DFT results

gas-phase dissociative ionization e⁻ + AlMe2Ph → AlMe2 + Ph⁺ + 2 e⁻
functional: B2GP-PLYP-D3(BJ)//ωB97X-D3(BJ)
remark: not checked against measurements
thermochemical threshold energy at 0 K: 12.22 eV

the gas-phase dissociative electron attachment e⁻ + HfF4(OH2) → HfF3(OH2)⁻ (as loosely held pieces) + F
functional: ωB97M-V//ωB97X-D3(BJ)
remark: not checked against measurements
thermochemical threshold energy at 0 K: 6.11 eV

gas-phase reaction e + CHClBr → CHBr + Cl⁺ + 2e
functional: ωB97M-V//ωB97X-D3(BJ)
remark: not checked against measurements; a ground state's spin is unsure
thermochemical threshold energy at 0 K: 16.64 eV

gas-phase dissociative electron attachment e⁻ + SiH3(SMe) → SiH2(SMe) + H⁻
functional: CCSD(T)//ωB97X-D3(BJ)
remark: not checked against measurements
thermochemical threshold energy at 0 K: 3.08 eV

gas-phase dissociative electron attachment e⁻ + ZrEtCl3 → ZrCl3⁻ + C2H5
functional: CCSD(T)//ωB97X-D3(BJ)
remark: not checked against measurements; a ground state's spin is unsure
thermochemical threshold energy at 0 K: 1.39 eV

gas-phase dissociative electron attachment e⁻ + GaMe3(SMe2) → GaMe2(SMe2)⁻ (as loosely held pieces) + CH3
functional: ωB97M-V//ωB97X-D3(BJ)
remark: not checked against measurements
thermochemical threshold energy at 0 K: 2.53 eV

gas-phase ion-pair formation e⁻ + SiCl3(Me-amd) → SiCl3⁻ + Me-amd⁺ (rearranged) + e⁻, Me-amd: N,N'-dimethylacetamidinato
functional: B2GP-PLYP-D3(BJ)//ωB97X-D3(BJ)
remark: not checked against measurements
thermochemical threshold energy at 0 K: 9.69 eV

gas-phase dissociative electron attachment e⁻ + AsH(vinyl) → As(vinyl)⁻ + H
functional: r2SCAN-D4//ωB97X-D3(BJ)
remark: not checked against measurements
thermochemical threshold energy at 0 K: 1.83 eV

reaction SiFClBr$_2$(g) + e⁻ → SiFClBr⁻(g) + Br(g)
functional: ωB97M-V//ωB97X-D3(BJ)
remark: not checked against measurements
thermochemical threshold energy at 0 K: 0.97 eV

the gas-phase dissociative electron attachment e⁻ + PH2(iPr) → PH2⁻ + iPr
functional: ωB97M-V//ωB97X-D3(BJ)
remark: not checked against measurements
thermochemical threshold energy at 0 K: 1.61 eV

the gas-phase dissociative electron attachment e⁻ + PhCOOH → Ph + HOCO⁻, parent molecule: benzoic acid
functional: B2GP-PLYP-D3(BJ)//ωB97X-D3(BJ)
remark: not checked against measurements
thermochemical threshold energy at 0 K: 3.23 eV

the gas-phase dissociative electron attachment e⁻ + InMeF(dmp) → InF(dmp)⁻ + CH3, dmp: 3-dimethylaminopropyl
functional: PBE0-D3(BJ)//ωB97X-D3(BJ)
remark: not checked against measurements
thermochemical threshold energy at 0 K: 1.30 eV

the gas-phase dissociative electron attachment e⁻ + Zn(OMe) → Zn + OCH3⁻
functional: CCSD(T)//ωB97X-D3(BJ)
remark: not checked against measurements
thermochemical threshold energy at 0 K: -0.29 eV

gas-phase dissociative ionization e⁻ + SnH3(SiMe3) → SnH2(SiMe3) + H⁺ + 2 e⁻
functional: r2SCAN-D4//ωB97X-D3(BJ)
remark: not checked against measurements
thermochemical threshold energy at 0 K: 16.61 eV

the gas-phase ion-pair formation e⁻ + GaH(OH2) → GaH⁻ + H2O⁺ + e⁻
functional: B2GP-PLYP-D3(BJ)//ωB97X-D3(BJ)
remark: not checked against measurements
thermochemical threshold energy at 0 K: 12.67 eV

gas-phase dissociative electron attachment e⁻ + C5F12 → n-C3F7 + C2F5⁻, parent molecule: perfluoropentane
functional: ωB97M-V//ωB97X-D3(BJ)
remark: not checked against measurements
thermochemical threshold energy at 0 K: 1.77 eV

gas-phase electron-impact dissociative ionization e + ScCl$_3$(AsH$_3$) → ScCl$_3$⁺ + AsH$_3$ + 2e
functional: B2GP-PLYP-D3(BJ)//ωB97X-D3(BJ)
remark: not checked against measurements
thermochemical threshold energy at 0 K: 11.89 eV

gas-phase dissociative ionization e⁻ + iPr-fmd → CH3CHNCHNCH(CH3)2 + CH3⁺ + 2 e⁻, parent molecule: the neutral radical of the N,N'-diisopropylformamidinato ligand
functional: PBE0-D3(BJ)//ωB97X-D3(BJ)
remark: not checked against measurements
thermochemical threshold energy at 0 K: 11.22 eV

gas-phase reaction e + MoO$_2$H → MoO$_2$ + H⁺ + 2e
functional: CCSD(T)//ωB97X-D3(BJ)
remark: not checked against measurements; some of this molecule's thresholds have a large triples correction
thermochemical threshold energy at 0 K: 16.66 eV

electron-impact cracking of ClO$_2$F gas to ClO$_2$⁺ + F + 2e⁻
functional: r2SCAN-D4//ωB97X-D3(BJ)
remark: not checked against measurements
thermochemical threshold energy at 0 K: 12.82 eV

reaction GeF(OH)$_2$(g) + e⁻ → GeF(OH)⁺(g) + OH⁻(g) + e⁻
functional: PBE0-D3(BJ)//ωB97X-D3(BJ)
remark: not checked against measurements
thermochemical threshold energy at 0 K: 10.87 eV

gas-phase dissociative electron attachment e⁻ + HfCpH3 → HfH3⁻ + Cp
functional: ωB97M-V//ωB97X-D3(BJ)
remark: not checked against measurements; a ground state's spin is unsure
thermochemical threshold energy at 0 K: 4.55 eV

gas-phase dissociative ionization e⁻ + Te(NH2)(NEtMe) → Te(NEtMe)⁺ + NH2 + 2 e⁻
functional: B2GP-PLYP-D3(BJ)//ωB97X-D3(BJ)
remark: not checked against measurements; a ground state's spin is unsure
thermochemical threshold energy at 0 K: 9.45 eV

gas-phase dissociative ionization e⁻ + TiMeF → TiF + CH3⁺ + 2 e⁻
functional: ωB97M-V//ωB97X-D3(BJ)
remark: not checked against measurements
thermochemical threshold energy at 0 K: 12.49 eV

gas-phase dissociative electron attachment e⁻ + HfCl3(acac) → HfCl3 + acac⁻, acac: acetylacetonato
functional: ωB97M-V//ωB97X-D3(BJ)
remark: not checked against measurements
thermochemical threshold energy at 0 K: 2.87 eV

gas-phase electron-impact dissociative ionization PdBr + e⁻ → Pd⁺ + Br + 2e⁻
functional: B2GP-PLYP-D3(BJ)//ωB97X-D3(BJ)
remark: not checked against measurements; includes a large, rough spin-orbit shift
thermochemical threshold energy at 0 K: 10.65 eV

gas-phase ion-pair formation e⁻ + GaMe2(CH2SiMe3) → GaMe(CH2SiMe3)⁺ + CH3⁻ + e⁻
functional: r2SCAN-D4//ωB97X-D3(BJ)
remark: not checked against measurements
thermochemical threshold energy at 0 K: 8.79 eV

dissociative attachment process e + SiOBr$_2$ → Br⁻ + SiOBr in the gas phase
functional: PBE0-D3(BJ)//ωB97X-D3(BJ)
remark: not checked against measurements
thermochemical threshold energy at 0 K: 0.25 eV

gas-phase dissociative electron attachment e⁻ + BBr3(OMe2) → BBr2(OMe2) + Br⁻
functional: ωB97M-V//ωB97X-D3(BJ)
remark: not checked against measurements
thermochemical threshold energy at 0 K: 0.88 eV

electron-impact cracking of MoHCl$_4$ gas to MoCl$_4$⁺ + H + 2e⁻
functional: B2GP-PLYP-D3(BJ)//ωB97X-D3(BJ)
remark: not checked against measurements
thermochemical threshold energy at 0 K: 9.90 eV

gas-phase dissociative electron attachment e⁻ + Sb(SiMe3)2 → Sb(SiMe3)⁻ + SiMe3
functional: ωB97M-V//ωB97X-D3(BJ)
remark: not checked against measurements
thermochemical threshold energy at 0 K: 1.09 eV

H⁻ formation from gaseous CH$_2$FCN by electron-induced ion-pair dissociation, leaving CHFCN⁺, parent molecule: fluoroacetonitrile
functional: B2GP-PLYP-D3(BJ)//ωB97X-D3(BJ)
remark: not checked against measurements
thermochemical threshold energy at 0 K: 13.14 eV